dissociation of CH3F* into CH3* and F* on Si-terminated hexagonal MoSi2(10-11) / harmonic transition-state theory on RPBE//rev-vdW-DF2 / log10(k1/s⁻¹), forward step, T = 200 °C: 3.4 / log10(k1/s⁻¹), forward step, T = 300 °C: 4.9 / log10(k1/s⁻¹), forward step, T = 400 °C: 6.0 / log10 of the reverse reaction rate per site in s⁻¹ at unit coverages and 300 °C: -10.8 / common logarithm of the reaction probability per molecule striking the surface from the gas at 300 °C: -10.1
rocksalt MgO, interstitial H (H_i), charge 0, spin 1/2, about Td symmetry, nucleus: Mg with 1 H at 1.87 Å and 6 O at 2.08 to 2.19 Å, 1.87 Å from the atom with the most spin, mean of 4 alike / r²SCAN on HSE06 geometries (remark: this charge is never the stable one) / ²⁵Mg quadrupolar coupling constant CQ: -1.53 MHz / spin density integrated over the atom's Voronoi cell: -0.001 electrons
brookite (TiO2)_16 containing 1 substitutional Si at Ti positions, SG P1, stress = 0 / r²SCAN+rVV10 (remark: not checked against measurements; the brookite cell's phonons weren't tested) / length of the shortest cell axis: 5.103 angstrom / median of the lattice constants a, b and c: 5.406 angstrom / max(a, b, c): 9.107 angstrom / Vf.u.: 31.41 Å³ / maximum atomic displacement from ideal positions: 0.19 angstrom
Cl on O's site in amorphous In-Ga-Zn oxide (In:Ga:Zn = 3:1:1), charge -1, as a chloride ion, with two electrons trapped near it, with Cl bonded to In at 2.44 Å, In at 2.63 Å / r2SCAN (remark: a learned potential made the glass) / maximum harmonic wavenumber ν̃_max of the defect atoms, host held fixed: 284 cm^-1 / Bader partial charge on that chlorine: -0.64 e